## a-Al2O3 with OH coverage of 7.2 nm⁻², surface Al atom (bonded to 5 O, and to N of the adsorbate; 1.8 Å below the adsorbate-free surface's top heavy atom) beside intact adsorbed Mo(NMe2)4, surface coverage 0.90 nm⁻²
r²SCAN ΔSCF on r²SCAN+rVV10 geometries results
remark: its lab check passed, but had no case like this; one small patch, and a learned potential made the glass; the surface is metastable, as it has a lower form; its calibration, in a metal, may not carry over; at best metastable, as a reacted form is lower
aluminum 2p3/2 ionisation energy referred to the adsorbate-free surface's vacuum level after calibration against a single measured line: 79.45 eV